Ba2Ca2P2O (I4/mmm, #139); r2SCAN+rVV10; formation energy ΔE_cp relative to the most competing phases: -67 meV/atom
Lu4Ga2O (I4/mmm); r²SCAN; formation energy ΔE_cp relative to the most competing phases: 89 meV/atom; D(E_F): 0.17 per eV per atom
NaPt6Zn4In (I4/mmm, #139); r²SCAN; formation energy ΔE_cp relative to the most competing phases: 31 meV/atom; D(E_F): 0.22 per eV per atom
Sn9Si16O30S20 (C2, #5); r2SCAN+rVV10; formation energy ΔE_cp relative to the most competing phases: 50 meV/atom
RbFeTe2 (F222, #22); r2SCAN+rVV10; formation energy ΔE_cp relative to the most competing phases: 31 meV/atom
NaMn2CuAs2 (I4_1md, #109); r²SCAN; formation energy ΔE_cp relative to the most competing phases: 30 meV/atom
MnF3 (manganese(III) fluoride) (C2/c, #15); r2SCAN+U; formation energy ΔE_cp relative to the most competing phases: -77 meV/atom
AcCuSn (I4_1md, #109); r²SCAN; formation energy ΔE_cp relative to the most competing phases: 37 meV/atom; D(E_F): 0.72 per eV per atom
SrTiSiO5 (C2/c, #15); r²SCAN; formation energy ΔE_cp relative to the most competing phases: 4 meV/atom
WMoF6 (P4/mmm, #123); r2SCAN+U; formation energy ΔE_cp relative to the most competing phases: 29 meV/atom
OsO2F (C2); r2SCAN+rVV10; formation energy ΔE_cp relative to the most competing phases: 13 meV/atom
YHfNbO6 (P-1); r²SCAN; formation energy ΔE_cp relative to the most competing phases: 30 meV/atom